Simulation summary

Mn3FeP4 [Pm, monoclinic]; DFT (r2SCAN); volume: 12.1 Å³/atom
C10H14MnO9 [P-1, triclinic]; r²SCAN+rVV10; electrons per atom (filled shells, O 2p): 4.7; band centre from the valence band top (filled shells, O 2p): -5.61 eV
Na6MnO4 [P63mc, hexagonal]; r²SCAN+U; bulk over shear modulus: 2.23; longitudinal sound speed: 5.68 km/s; transverse sound speed: 3.01 km/s; mean sound speed: 3.36 km/s; Debye temperature: 421 K; minimum lattice thermal conductivity: 1.1 W/(m K)
LaNi2Ga2 [Fddd, orthorhombic]; DFT (r2SCAN); interband ε2 (3 eV): 10; interband ε2 (5 eV): 8.1
BaIn2CrF8 [P-1, triclinic]; r²SCAN+U; bulk modulus: 42 GPa
HfV3Ga2N2 [P3m1]; DFT (r2SCAN); bulk modulus: 157 GPa
Hf3TiN4 [Pm-3m, cubic]; DFT (r2SCAN); states at Fermi level with spin-orbit coupling: 0.35 per eV per atom; cohesive energy with spin-orbit coupling: 7.11 eV/atom
Na2CaGe6O14 [C2, monoclinic]; DFT (r2SCAN); theoretical least direct gap: 3.84 eV